Er₂Co₃Ga₉ (Cmcm) was studied in r²SCAN, where its mean Bader basin volume (Er) equals 15.2 Å³, its mean Bader basin volume (Co) equals 14.1 Å³ and its mean Bader basin volume (Ga) equals 15.5 Å³.